## SiH$_4$ at Ni-terminated Ni$_2$Si(100) (δ phase, b < a < c axis convention) precovered by 2.9 PF$_3$ per nm², 1.05 nm² cell
rev-vdW-DF2 results
shortest bond from adsorbate Si to surface Ni: 2.29 Å
shortest bond from adsorbate H to surface Ni: 1.55 Å
longest Si-H bond length within the adsorbate: 1.79 Å

## SiH2CH3 adsorbed on Ni/Si-terminated NiSi(010) (axes b < a < c)
rev-vdW-DF2 results
remark: a bond is so stretched that an adsorbate may be little more than its pieces; some starts fell apart, so it may be short-lived
shortest bond from adsorbate Si to surface Ni: 2.29 Å
shortest bond from adsorbate Si to surface Si: 2.34 Å
shortest bond from adsorbate H to surface Si: 1.68 Å
shortest bond from adsorbate H to surface Ni: 1.62 Å
C-H bond length within the adsorbate: 1.10 Å
C-Si bond length within the adsorbate: 1.88 Å